| Compound | Space group | Case | Theory | Calculated E_g (direct) [eV] |
|---|---|---|---|---|
| monoclinic InRbI4O12 | C2, #5 | -0.5% biaxial strain in the (001) plane | M06-HF | 11.15 |
| orthorhombic ordered Mg0.5Zn0.5Te | Pmn21, #31 | - | DFT-HSE06 | 2.602 |